DFT results

At the r2SCAN+rVV10 with HSE06 band edges level, an interstitial silicon atom in 2H-tungsten diselenide (remark: further charges may be stable) shows a number of unpaired spins in charge state +2 of 0.00, a number of unpaired spins in charge state 0 of 0.00, a number of unpaired spins in charge state -1 of 1 and a number of unpaired spins in charge state -2 of 0.00.
At the r2SCAN with HSE06 band edges level, a phosphorus-on-arsenic antisite in BeSnAsP (space group I2_12_12_1, orthorhombic) (growth conditions giving the lowest defect formation energy) shows a defect formation energy ΔHD,q (q = 0, EF = EV) of -0.03 eV.
According to hybrid DFT (HSE06), the (001) face of Rb2S5 (rubidium pentasulfide) (space group P2_12_12_1, orthorhombic) (S termination above RbS, from the bulk band edges) has an ionization potential (IP) of 5.16 eV.
At the DFT (r2SCAN) level, the (110) face of PbF2 (lead fluoride) (space group Fm-3m, cubic) (a half-occupied layer of PbF2 termination above PbF2) shows a Δz of surface Pb (positive away from the slab center) of -0.16 angstrom and a Δz of surface F (positive away from the slab center) of -0.22 angstrom.
According to DFT (r2SCAN), a zinc–zirconium defect pair (Zn_Al–Zr_Al) in sapphire (alumina) (remark: Zn_Al–Zr_Al(-3) has rearranged away from the named sites; some electrons of Zn_Al–Zr_Al(-3) may be the host's own) has a (-3/-1) CTL above the VBM of 7.06 eV.
At the DFT (r2SCAN) level, the (101) face of TiRhSi (space group Pnma, orthorhombic) (TiSi termination above Ti) shows a specific surface energy of 2.22 J/m².
According to hybrid DFT (HSE06), the (100) face of TeSeO4 (space group Cc, monoclinic) (O termination above TeSeO2, from the bulk band edges) has an electron affinity (EA) of 3.53 eV.
At the r2SCAN with HSE06 band edges level, a barium substitutional on rubidium in Rb2Na3ReO6 (space group C2/m, monoclinic) (remark: further charges may be stable) shows a number of unpaired spins in charge state +1 of 0.00 and a number of unpaired spins in charge state 0 of 1.